{"compound": "Ba₂CuTaS₆", "space_group": "P3̄m1, #164", "method": "hybrid DFT (HSE06)", "magnitude of the largest Cu magnetic moment within atomic spheres [μB]": 0.52, "magnitude of the largest S magnetic moment within atomic spheres [μB]": 0.15}
{"compound": "Mo₂Ga₅", "space_group": "P4/mbm, #127", "method": "DFT (r2SCAN)", "N(EF) [per eV per atom]": 0.47}
{"compound": "NH₄ReCl₆", "space_group": "C2/c, #15", "method": "r2SCAN+rVV10", "shortest N–H distance [angstrom]": 1.02, "shortest Re–Cl distance [angstrom]": 2.31}
{"compound": "Pd6AlGe", "space_group": "P4/mmm", "method": "DFT (r2SCAN)", "n(Ge 4p) per atom summed over filled states": 2.5, "occupied Ge 4p band center relative to the Fermi level [eV]": -4.33}
{"compound": "Hf₃TaAl₂C₂", "space_group": "P3m1, #156", "method": "DFT (r2SCAN)", "mean Bader basin volume V_Bader of Hf [Å3]": 14.0, "mean Bader basin volume V_Bader of Ta [Å3]": 15.9, "mean Bader basin volume V_Bader of Al [Å3]": 21.7, "mean Bader basin volume V_Bader of C [Å3]": 12.8}
{"compound": "Sc₃Hf₅P₈", "space_group": "R3̄m, #166", "method": "DFT (r2SCAN)", "average volume per atom [Å³/atom]": 18.1}
{"compound": "Pt₂FeAl", "space_group": "I4/mmm, #139", "method": "DFT (r2SCAN)", "theoretical E_gap [eV]": 0.00}
{"compound": "K₂Ce₂VS₆", "space_group": "C2/m, #12", "method": "r2SCAN+rVV10", "n(K 3p) per atom summed over filled states": 6.0, "centroid of the occupied K 3p PDOS (E_VBM = 0) [eV]": -13.86, "n(Ce 5d) per atom summed over filled states": 2.1, "n(Ce 4f) per atom summed over filled states": 1.0, "centroid of the occupied Ce 4f PDOS (E_VBM = 0) [eV]": -1.27, "n(V 3d) per atom summed over filled states": 3.6}
{"compound": "C₁₃H₁₃F₃O₂", "space_group": "P1̄, #2", "method": "r2SCAN+rVV10", "C24 [GPa]": -4.0, "C25 [GPa]": 0.3, "C26 [GPa]": 1.5, "C34 [GPa]": -2.0, "C35 [GPa]": 0.0, "C36 [GPa]": -0.9}
{"compound": "Rh₃PdSn₄", "space_group": "Pm, #6", "method": "DFT (r2SCAN)", "C46 [GPa]": -1.6}
{"compound": "HfTi₃Al₂", "space_group": "P3̄m1, #164", "method": "DFT (r2SCAN)", "average volume per atom [Å³/atom]": 17.3}
{"compound": "Zr₃Al", "space_group": "I4/mmm, #139", "method": "DFT (r2SCAN)", "n(Zr 4d) per atom summed over filled states": 3.1, "occupied Zr 4d band center relative to the Fermi level [eV]": -1.56, "n(Al 3p) per atom summed over filled states": 2.4, "occupied Al 3p band center relative to the Fermi level [eV]": -2.33}